Computed values

FeCoNi3 [I4mm]
functional: r2SCAN
N(E) within ~0.2 eV of EF: 0.893 states/eV per atom
spin polarization near the Fermi level: -70.62 %
highest spin magnetic moment among all atomic sites: 2.944 μB

HgZnSe2 (mercury zinc selenide) [Cm, monoclinic], (010) surface, thickness t = 8.3 Å
functional: HSE06
average distance from each atom to its closest neighbor: 2.470 angstrom
separation of the film's two opposite outermost atomic planes: 6.842 angstrom
shortest nearest-neighbor distance: 2.404 angstrom

Hf4Zr3Ti [Pmn21], (110) surface, 10.6 Å film
functional: r2SCAN
surface formation energy: 2.03 J m⁻²

intermetallic Y2Pt2Bi(100) [P4/mbm, tetragonal], thickness t = 11.8 Å
functional: HSE03+SOC
work function Φ: 3.34 eV